## SnPbSSe, sheet
WC results
CBM depth below vacuum: 3.16 eV

## rhombohedral Pb4SnS2Te3 (space group R-3m), (11-20) facet, t_film = 4.4 Å
BLYP results
CBM depth below vacuum: 3.03 eV

## rhombohedral ordered InSe0.5S0.5 (space group R3m), two-dimensional (2D) nanosheet, 3 ML
r2SCAN+D3(BJ) results
remark: doubtful
CBM depth below vacuum: 4.50 eV

## romarchite (SnO), two-dimensional (2D) nanosheet, 1 ML
DFT (LDA) results
CBM depth below vacuum: 2.49 eV
lab value: SnO (P4/nmm): electron affinity 3.8 eV (printed film about 4 nm thick, UPS)

## monoclinic ordered Si0.5Sn0.5 (space group Cm), (010) facet, d_slab = 8.4 Å, hydrogen termination
DFT (PBEsol) results
CBM depth below vacuum: 3.63 eV

## monoclinic Sn2PtS3Se3 (space group Cm), two-dimensional (2D) nanosheet, 2 ML
rVV10 results
remark: doubtful
CBM depth below vacuum: 5.15 eV

## orthorhombic SnSi2Ge3 (space group Imm2), (010) facet, d_slab = 6.1 Å, hydrogen termination
PBE0@PBE results
CBM depth below vacuum: 2.61 eV

## NaLaO2 (space group R-3m), (11-20) surface, 7.2 Å film
DFT (LDA) results
CBM depth below vacuum: 1.51 eV

## Mo2Se2STe, sheet
hybrid DFT (HSE06) results
CBM depth below vacuum: 3.80 eV

## monoclinic Mo3S4Se2 (space group Cm), two-dimensional (2D) nanosheet, 2 ML
DFT (LDA) results
remark: doubtful
CBM depth below vacuum: 4.90 eV

## rhombohedral Cs2FI (space group R-3m), (11-20) facet, t_film = 9.6 Å
DFT (LDA) results
CBM depth below vacuum: 2.12 eV

## rhombohedral BiSbSe3 (space group R3m), two-dimensional (2D) nanosheet, 1 ML
PBE+D3(BJ) results
remark: doubtful
CBM depth below vacuum: 4.94 eV